DFT results

Q: What does r2SCAN give for Ag4 Au1 Pd1 [C2/m, No. 12]?
A: The mean Bader charge on palladium atoms is -0.17 e, the mean Bader charge on silver atoms is 0.12 e and the mean Bader charge on gold atoms is -0.32 e.

Q: What does r2SCAN give for Al6 Re1 [Cmcm, No. 63]?
A: The mean Bader charge on rhenium atoms is -6.18 e and the mean Bader charge on aluminum atoms is 1.03 e.

Q: What does r2SCAN+rVV10 give for In4 S7 Sn1 [Pmn2₁, No. 31]?
A: The mean Bader charge on indium atoms is 1.33 e, the mean Bader charge on tin atoms is 1.14 e and the mean Bader charge on sulfur atoms is -0.92 e.

Task: estimate the r2SCAN result for RbCr2PaO8 [C2/m].
Answer: mean Bader charge on rubidium atoms 0.91 e, mean Bader charge on chromium atoms 2.12 e, mean Bader charge on protactinium atoms 3.05 e and mean Bader charge on oxygen atoms -1.02 e

Q: What does r2SCAN give for Ga1 Ir1 Mn1 Ta1 [F-43m, No. 216]?
A: The mean Bader charge on tantalum atoms is 1.35 e, the mean Bader charge on manganese atoms is -0.02 e, the mean Bader charge on iridium atoms is -1.72 e and the mean Bader charge on gallium atoms is 0.39 e.

Q: What does r2SCAN+rVV10 give for As1 Sr2 Zn1 [Amm2, No. 38]?
A: The mean Bader charge on strontium atoms is 1.32 e, the mean Bader charge on zinc atoms is -0.93 e and the mean Bader charge on arsenic atoms is -1.72 e.

Q: What does r2SCAN give for La3Zn3Ge2SbO14 [P321]?
A: The mean Bader charge on lanthanum atoms is 2.24 e, the mean Bader charge on zinc atoms is 1.35 e, the mean Bader charge on germanium atoms is 2.39 e, the mean Bader charge on antimony atoms is 3.05 e and the mean Bader charge on oxygen atoms is -1.33 e.

Q: What does r2SCAN give for Cr1 Fe2 Mn1 [P4mm, No. 99]?
A: The mean Bader charge on chromium atoms is 0.33 e, the mean Bader charge on manganese atoms is 0.02 e and the mean Bader charge on iron atoms is -0.17 e.

Q: What does r2SCAN give for BaPdZn [P-6m2]?
A: The mean Bader charge on barium atoms is 1.22 e, the mean Bader charge on palladium atoms is -1.06 e and the mean Bader charge on zinc atoms is -0.16 e.

Q: What does r2SCAN+rVV10 give for Cr2 K2 Mn1 Te6 [C2/m, No. 12]?
A: The mean Bader charge on potassium atoms is 0.79 e, the mean Bader charge on manganese atoms is 0.92 e, the mean Bader charge on chromium atoms is 1.04 e and the mean Bader charge on tellurium atoms is -0.76 e.

Task: estimate the r2SCAN result for Ag1 Ga1 Ir1 La2 [P2₁/m, No. 11].
Answer: mean Bader charge on lanthanum atoms 1.37 e, mean Bader charge on iridium atoms -1.59 e, mean Bader charge on silver atoms -1.03 e and mean Bader charge on gallium atoms -0.12 e

Q: What does r2SCAN give for La2MgGa [Cmcm]?
A: The mean Bader charge on lanthanum atoms is 0.90 e, the mean Bader charge on magnesium atoms is 0.52 e and the mean Bader charge on gallium atoms is -2.32 e.